r²SCAN+rVV10 gives C₁₂H₁₉N₃O₃ [P2₁] an electron occupation of the 2p subshell per nitrogen atom of 4.1 and a band center ε_2p − E_VBM of occupied N states of -5.40 eV.
r2SCAN meta-GGA predicts that Hf1 Mn1 Ta1 [I4mm] has an electron occupation of the 5d subshell per hafnium atom of 3.2, a centroid of the occupied Hf 5d PDOS (EF = 0) of -1.95 eV, an electron occupation of the 5d subshell per tantalum atom of 4.0, a centroid of the occupied Ta 5d PDOS (EF = 0) of -2.06 eV, an electron occupation of the 3d subshell per manganese atom of 6.0 and a centroid of the occupied Mn 3d PDOS (EF = 0) of -1.49 eV.
r2SCAN meta-GGA predicts that As1 Ca1 O2 Pa1 [I4mm] has an electron occupation of the 6d subshell per protactinium atom of 2.0, a band center ε_6d − E_VBM of occupied Pa states of -4.91 eV, an electron occupation of the 5f subshell per protactinium atom of 1.6, a band center ε_5f − E_VBM of occupied Pa states of -2.93 eV, an electron occupation of the 4s subshell per arsenic atom of 1.6 and a band center ε_4s − E_VBM of occupied As states of -9.91 eV.
r2SCAN meta-GGA gives Ag1 Ga2 Rh4 Zn1 [P4/mmm] an electron occupation of the 4d subshell per rhodium atom of 8.5, a centroid of the occupied Rh 4d PDOS (EF = 0) of -2.13 eV, an electron occupation of the 4d subshell per silver atom of 9.7, a centroid of the occupied Ag 4d PDOS (EF = 0) of -4.64 eV, an electron occupation of the 3d subshell per zinc atom of 10 and a centroid of the occupied Zn 3d PDOS (EF = 0) of -6.98 eV.
r2SCAN meta-GGA predicts that Cu1 Ir1 La2 Pd1 [P4/nmm] has an electron occupation of the 5d subshell per lanthanum atom of 2.1, a centroid of the occupied La 5d PDOS (EF = 0) of -2.40 eV, an electron occupation of the 4f subshell per lanthanum atom of 0.2, a centroid of the occupied La 4f PDOS (EF = 0) of -1.93 eV, an electron occupation of the 5d subshell per iridium atom of 8.1 and a centroid of the occupied Ir 5d PDOS (EF = 0) of -2.19 eV.
r2SCAN meta-GGA gives CsNaSiF6 [P312] an electron occupation of the 5p subshell per cesium atom of 6.0, a band center ε_5p − E_VBM of occupied Cs states of -3.99 eV, an electron occupation of the 3p subshell per silicon atom of 0.6, a band center ε_3p − E_VBM of occupied Si states of -3.67 eV, an electron occupation of the 2p subshell per fluorine atom of 5.7 and a band center ε_2p − E_VBM of occupied F states of -1.63 eV.
r2SCAN meta-GGA predicts that Au4 Pd3 Ta1 [C2/m] has an electron occupation of the 5d subshell per tantalum atom of 3.8, a centroid of the occupied Ta 5d PDOS (EF = 0) of -3.32 eV, an electron occupation of the 4d subshell per palladium atom of 9.3, a centroid of the occupied Pd 4d PDOS (EF = 0) of -2.97 eV, an electron occupation of the 5d subshell per gold atom of 9.6 and a centroid of the occupied Au 5d PDOS (EF = 0) of -4.82 eV.
r2SCAN meta-GGA predicts that BiGaHfO5 [C2/c] has an electron occupation of the 6s subshell per bismuth atom of 1.8, a band center ε_6s − E_VBM of occupied Bi states of -8.39 eV, an electron occupation of the 6p subshell per bismuth atom of 1.2, a band center ε_6p − E_VBM of occupied Bi states of -3.60 eV, an electron occupation of the 4s subshell per gallium atom of 0.5 and a band center ε_4s − E_VBM of occupied Ga states of -5.61 eV.